First-principles data

## Fe_W point defect in suspended monolayer 2H-WSe2
HSE results
remark: such sites, shapes and spins missed their lab check
Fe–Se bond length to the nearest neighbor (q = +1): 2.46 angstrom
net Bader charge of Fe in the +1 charge state: 0.88 e
Fe–Se bond length to the nearest neighbor (q = -1): 2.55 angstrom
net Bader charge of Fe in the -1 charge state: 1.04 e
total spin moment, charge state -2: 4 Bohr magnetons
Fe–Se bond length to the nearest neighbor (q = -2): 2.54 angstrom